Simulation summary

When 1T-NbS2 (P-3m1) is calculated with LDA, the density of states within about 0.2 eV of the Fermi level is 0.520 states/eV per atom and the mean Fermi velocity is 5.061 10⁵ m/s.